Simulation summary

At the r2SCAN+rVV10//rev-vdW-DF2 level, NiCp adsorbed on Al/Ni-terminated NiAl(110) precovered with 1.8 Ni(Cp) per nm² (surface cell area 1.64 nm²) (remark: the same calculation in rev-vdW-DF2 missed its lab check on clean surfaces) shows a formation energy, ΔE_form, using solid Ni, CH4 gas and H2 gas as references of 5.75 eV.
According to transition-state theory on optB88-vdW//r2SCAN+rVV10 (no better than guessing on published processes), the initial uptake of HfI4 after the inhibitor butanal (100 Pa; a full layer wherever it stays) on bare W(110) versus amorphous Si3N4 with 4.3 NH2 and 4.3 NH per nm² (precursor at 10 Pa) (remark: r2SCAN+rVV10 missed its lab check on sticking probabilities; first steps on ideal surfaces, not a film's selectivity; one patch of a glass that a learned potential made; the limits are for a further step that takes 1 s or no time; the slab has a lower form; this approach missed its lab check on selectivity; uptake on Si3N4 may be too high; uptake on W(110) is rough) has a minimum log10 ratio of the uptake rate on W(110) to that on Si3N4 at 150 °C of -28.0, a minimum log10 ratio of the uptake rate on W(110) to that on Si3N4 at 250 °C of -24.6, a minimum log10 ratio of the uptake rate on W(110) to that on Si3N4 at 350 °C of -23.5, an upper end of the range of log10(rate on W(110) / rate on Si3N4) for uptake at 150 °C of -4.0, an upper end of the range of log10(rate on W(110) / rate on Si3N4) for uptake at 250 °C of -4.3 and an upper end of the range of log10(rate on W(110) / rate on Si3N4) for uptake at 350 °C of -4.5.